{"formula": "rhombohedral Al2 Na2 Zn15", "sg": "R-3m", "xc": "DFT (PBEsol)", "magnetic moment [μ_B/atom]": 0.00}
{"formula": "Mg2SiB2", "sg": "P-6m2", "xc": "r²SCAN, from the optical spectrum", "intraband plasma energy ħω_p [eV]": 6.54}
{"formula": "ZrBr2", "sg": "R-3m", "xc": "r²SCAN+rVV10", "formation energy from the elements [eV atom⁻¹]": -1.51, "expt.": "ZrBr2 (phase not stated): formation enthalpy -96.7 kcal/mol (298 K)"}
{"formula": "orthorhombic Co1 Mn2 N3", "sg": "Imm2", "xc": "r2SCAN meta-GGA", "mean imaginary relative permittivity ε″ due to interband transitions in the 800–2500 nm range": 23.5, "volume-normalized absorption cross-section of a small spherical particle in water, averaged over λ = 700–1350 nm [μm² per μm³]": 7.4, "volume-normalized absorption cross-section of a small spherical particle in water, averaged over λ = 400–700 nm [μm² per μm³]": 16.6}
{"formula": "tetragonal As4 Cd1 Ga2 Ge1", "sg": "I-4", "xc": "r²SCAN+rVV10", "r2SCAN BTE mean free path Λ_50 at 50% thermal conductivity accumulation at 300 K [nm]": 195.1, "four-phonon contribution to the total scattering rate of heat-carrying phonons at 300 K (BTE, r2SCAN) [%]": 10.7}
{"formula": "IrSn4", "sg": "P3121", "case": "(10-11) surface", "xc": "r2SCAN meta-GGA", "surface energy γ [J/m^2]": 0.68}
{"formula": "trigonal Cd1 Sb1 Te1 Y1", "sg": "P3m1", "case": "temperature: 900, bands: hse06, carriers: holes, doping: 19", "xc": "strained cells' stresses (r²SCAN)", "longitudinal elastic stiffness given to AMSET [GPa]": 75}
{"formula": "monoclinic Ge1 O6 Si2", "sg": "C2/c", "xc": "HSE06 hybrid DFT", "calculated band gap E_g [eV]": 6.85}
{"formula": "tetragonal Ag1 In5 Rh4", "sg": "P4/m", "case": "no spin", "xc": "r2SCAN meta-GGA", "calculated band gap E_g [eV]": 0.00}
{"formula": "monoclinic O6 Sn5", "sg": "P2_1/c", "xc": "HSE06+D3", "calculated band gap E_g [eV]": 1.88}
{"formula": "tetragonal Hf5 N7 Sc2", "sg": "I4/mmm", "xc": "r2SCAN meta-GGA", "mass per unit volume [g cm⁻³]": 11.15, "energy above the convex hull of competing phases [meV per atom]": 26, "crystal binding energy relative to isolated atoms [eV atom⁻¹]": 7.29, "electronic DOS g(E_F) [per eV per atom]": 0.25}
{"formula": "cubic CmO2(331) slab", "sg": "Fm-3m", "xc": "r2SCAN meta-GGA", "work function Φ [eV]": 5.08}